* a-Ta$_2$O$_5$ (4.7 OH/nm²), reaction O-H* + Ru(tmm)(CO)3 → O-Ru(CO)3(tmm·H)* (Ru(tmm)(CO)3 = tricarbonyl(trimethylenemethane)ruthenium) at a full inhibitor layer of acetylacetone (enol) (bound by Hacac + OH* → C5H7O2* + H2O; 3.1 per nm²), A = 1.27 nm² per cell: ωB97M-V//r²SCAN+rVV10 (remark: not checked against measurements; one patch of a glass that a learned potential made; the slab has a lower form) transition-state level, with the zero of energy at the separated reactants 1.21 eV, E$_{TS}$ − E$_{IS}$, with the adsorbed state as initial state (IS) 1.97 eV, ΔE‡ shift of the TS level by the inhibitor (inhibited − uninhibited, best site on each) 0.96 eV, reaction energy with the products still adsorbed, referenced to the separated reactants -0.07 eV
* m-ZrO$_2$($\bar{1}$11) hydroxylated with 4.5 bridging OH nm⁻², reaction O-H* + MoO2Cl2 → O-MoO2Cl* + HCl at a full inhibitor layer of trimethoxy(propyl)silane (bound by Si(nPr)(OMe)3 + H* → SiC5H13O2* + CH4O; 2.3 per nm²), less one molecule per cell,, A = 1.33 nm² per cell: optB88-vdW//r²SCAN+rVV10 (remark: not checked against measurements; an unconfirmed saddle) transition-state level, with the zero of energy at the separated reactants -1.90 eV, E$_{TS}$ − E$_{IS}$, with the adsorbed state as initial state (IS) 0.44 eV, ΔE‡ shift of the TS level by the inhibitor (inhibited − uninhibited, best site on each) -0.03 eV
* a-SiO$_2$ (4.1 OH/nm²), reaction [C4H10O3P]* + Ru(tmm)(CO)3 → [C4H10O3P]Ru(tmm)(CO)2* + CO (Ru(tmm)(CO)3 = tricarbonyl(trimethylenemethane)ruthenium) at a full inhibitor layer of butylphosphonic acid (bound by BuPO3H2 + OH* → PC4H10O3* + H2O; 3.4 per nm²), less one molecule per cell,, A = 1.45 nm² per cell: rev-vdW-DF2//r²SCAN+rVV10 (remark: not checked against measurements; an unconfirmed saddle; one patch of a glass that a learned potential made; the slab has a lower form) transition-state level, with the zero of energy at the separated reactants 1.09 eV, E$_{TS}$ − E$_{IS}$, with the adsorbed state as initial state (IS) 1.69 eV
* a-HfO$_2$ (6.7 OH/nm²), reaction O-H* + HfCpCl3 → O-Hf(C5H5)Cl2* + HCl (HfCpCl3 = trichloro(cyclopentadienyl)hafnium) at a full inhibitor layer of (dimethylamino)trimethylsilane (bound by SiMe3(NMe2) + H* → SiC3H9* + C2H7N; 2.5 per nm²), A = 1.19 nm² per cell: HSE06-D3(BJ)//r²SCAN+rVV10 (remark: not checked against measurements; from a constrained structure, not a true saddle; one patch of a glass that a learned potential made) transition-state level, with the zero of energy at the separated reactants 0.65 eV, E$_{TS}$ − E$_{IS}$, with the adsorbed state as initial state (IS) 1.59 eV, ΔE‡ shift of the TS level by the inhibitor (inhibited − uninhibited, best site on each) 2.06 eV
* hydroxylated α-Al$_2$O$_3$(0001) with 15.3 bridging OH/nm², reaction O-AlMe2* + O3 → O-AlMe(CH2-OOOH)* (oxidant's insertion; following O-H* + AlMe3 → O-AlMe2* + CH4; the grafted Al is bonded to one O and one OH of the surface), A = 1.37 nm² per surface cell: RPBE//r²SCAN+rVV10 (remark: not checked against measurements; a higher saddle may lie on the way; one determinant describes ozone poorly) ΔE‡ measured from the infinitely separated reactants 0.62 eV
* bare W(110) surface, reaction [C5H14NSi]* + SiH(NMe2)3 → NMe2* + [C5H14NSi]SiH(NMe2)2* (SiH(NMe2)3 = tris(dimethylamino)silane) at a full inhibitor layer of (dimethylamino)trimethylsilane (bound by SiMe3(NMe2) → SiC5H14N* + ½ H2; 2.0 per nm²), A = 1.48 nm² per cell: rev-vdW-DF2//r²SCAN+rVV10 (remark: not checked against measurements; from a constrained structure, not a true saddle) transition-state level, with the zero of energy at the separated reactants 3.51 eV, E$_{TS}$ − E$_{IS}$, with the adsorbed state as initial state (IS) 4.08 eV
* bare Cu(111) surface, reaction [C2HN3]H* + RuO4 → [C2HN3]ORuO2(OH)* at a full inhibitor layer of 1,2,4-triazole (bound by triazole → C2H2N3* + ½ H2; 5.4 per nm²), A = 1.48 nm² per cell: optB88-vdW//r²SCAN+rVV10 (remark: not checked against measurements; from a constrained structure, not a true saddle) transition-state level, with the zero of energy at the separated reactants 0.80 eV, E$_{TS}$ − E$_{IS}$, with the adsorbed state as initial state (IS) 1.34 eV
* bare Ru(0001), reaction [C4H9S]* + MoCl5 → Cl* + [C4H9S]MoCl4 at a full inhibitor layer of butanethiol (bound by BuSH → C4H9S* + ½ H2; 5.7 per nm²), less one molecule per cell,, 1.57 nm² cell: rev-vdW-DF2//r²SCAN+rVV10 (remark: not checked against measurements; from a constrained structure, not a true saddle; the top may be a constrained point on the way into the layer) transition-state level, with the zero of energy at the separated reactants -1.07 eV
* β-Si$_3$N$_4$(0001) with 6.0 × 10¹⁴ cm⁻² OH and 6.0 × 10¹⁴ cm⁻² NH, reaction O-[C3H9Si]* + MoO2Cl2 → O-MoOCl2(O[C3H9Si])* at a full inhibitor layer of (dimethylamino)trimethylsilane (bound by SiMe3(NMe2) + H* → SiC3H9* + C2H7N; 2.0 per nm²), A = 1.50 nm² per cell: r²SCAN+rVV10 (remark: not checked against measurements; the slab has a lower form) transition-state level, with the zero of energy at the separated reactants 1.96 eV, E$_{TS}$ − E$_{IS}$, with the adsorbed state as initial state (IS) 2.36 eV, reaction energy with the products still adsorbed, referenced to the separated reactants -0.36 eV
* a-SiC:H (42 at.% H, Si$_{40}$C$_{44}$H$_{60}$), reaction Si-Si + HCl → Si-Cl + H-Si of one molecule with one Si-Si bond, at a representative 2.4 Å Si–Si bond, attacked Si coordinated by 1 H, 1 C and 2 Si, leaving Si by 3 C and 1 Si at 89°, 111° and 119° to the bond: r²SCAN+rVV10 (remark: barely checked against measurements; the glass is a bond-switching model; other bonds change too; probably about 0.2 eV too low, to judge by coupled cluster on molecules; the highest of 2 saddles) E(TS) − E(free molecule) − E(empty glass) 1.32 eV, ΔE‡ relative to the molecule's lowest minimum beside the bond 1.53 eV
* pristine TiN(100), reaction Mo(NtBu)2(NMe2)2 → Mo(NtBu)2(NMe2)* + NMe2* (Mo(NtBu)2(NMe2)2 = bis(tert-butylimido)bis(dimethylamido)molybdenum) at a full inhibitor layer of acetic acid (bound by AcOH → C2H3O2* + ½ H2; 5.6 per nm²), less one molecule per cell,, A = 1.78 nm² per cell: optB88-vdW//r²SCAN+rVV10 (remark: not checked against measurements; a structure isn't fully relaxed; from a constrained structure, not a true saddle) transition-state level, with the zero of energy at the separated reactants 0.75 eV, E$_{TS}$ − E$_{IS}$, with the adsorbed state as initial state (IS) 2.14 eV, ΔE‡ shift of the TS level by the inhibitor (inhibited − uninhibited, best site on each) 3.37 eV
* borophosphosilicate glass with a 3:2:14 molar ratio of boron to phosphorus to silicon (model composition Si$_{28}$B$_6$P$_4$O$_{75}$), reaction B-O + HCl → B-Cl + H-O of one molecule with one B-O bond, arithmetic mean across 3 typical bonds: r²SCAN+rVV10 (remark: barely checked against measurements; the glass is a bond-switching model; probably about 0.2 eV too low, to judge by coupled cluster on molecules; at some sites the attacked bond doesn't fully break) E(TS) − E(free molecule) − E(empty glass) 1.32 eV, ΔE‡ relative to the molecule's lowest minimum beside the bond 1.49 eV